First-principles data

reaction 31 Ni(acac)2(g) + 12 SiHCl3(g) + 43 H2(g) → Ni31Si12(s) + 62 CH2CCHCCH(g) + 36 HCl(g) + 124 H2O(g), acac: acetylacetonate
functional: CCSD(T) with measured sublimation enthalpies and rev-vdW-DF2's formation energy of the solid
298 K reaction enthalpy: 215.07 eV